Computed values

Compound  Symmetry  System  Functional  Calculated band gap E_g [eV]  experimental value
TaCo2Ni  -  (100) slab, about 9 Å thick, with Ir for the outermost Co  hybrid DFT (HSE06)  0.00  -
Mo2RhNi (110) surface  Pmmm  6.6 Å film  DFT-LDA  0.00  -
ZrSe5  Cmcm  sheet, 2 layers  rev-vdW-DF2  0.00  -
AuBiTe (001) surface  P2_13  6.9 Å film  DFT (r2SCAN)  0.46  -
MgCd2S2Te (11-20) surface  P3m1  10.6 Å film  DFT (r2SCAN)  1.74  -
Tl2Te3  C2/c  -  hybrid DFT (HSE06)  1.09  band gap 0.7 eV
TbHO2  P21/m  -  HSEsol  4.19  -
SnS  P212121  (001) surface, 19.4 Å film  HISS  1.19  bulk SnS (orthorhombic, Pnma): band gap 1.11 eV (single crystal, 77 K, indirect, optical absorption)
Sc2FeIn (110) surface  P4/mmm  4.5 Å film  TASK  0.00  -
SrO2  -  (100) slab, about 10 Å thick  hybrid DFT (HSE06)  4.00  -
Ca3PbH2  Cmcm  (110) surface, 13.9 Å film  HSEsol  0.34  -
Hf2N2Se  Immm  -  hybrid DFT (HSE06)  2.93  -